With ωB97X-D3(BJ), we obtain for gaseous BMe2(NiPr2)⁺ (doublet, cation of: (diisopropylamino)dimethylborane) a Hirshfeld charge on the B atom of 0.24 e, a Hirshfeld charge on each methyl ligand of 0.03 e, a Hirshfeld charge on the diisopropylamido ligand of 0.69 e, a Hirshfeld spin population on the B atom of 0.03, a Hirshfeld spin population on each methyl ligand of 0.04 and a Hirshfeld spin population on the diisopropylamido ligand of 0.89.

Calculations on gaseous BMe2(acac)⁻ (doublet, anion of: (acetylacetonato)dimethylborane) with ωB97X-D3(BJ) yield a Hirshfeld charge on the B atom of 0.12 e, a Hirshfeld charge on each methyl ligand of -0.22 e, a Hirshfeld charge on the acetylacetonato ligand of -0.69 e, a Hirshfeld spin population on the B atom of 0.02, a lowest Hirshfeld spin population on one methyl ligand of 0.00 and a highest Hirshfeld spin population on one methyl ligand of 0.01.